When Si-site Mn at the symmetric tilt grain boundary with (114) boundary plane and [1-10] tilt axis in C11b MoSi₂ (solute concentration at the boundary of 1 atom/0.81 nm²) is calculated with RPBE (remark: not checked against measurements), the segregation energy from a substitutional site in bulk MoSi2 (negative if bound) (most stable site) is -1.88 eV.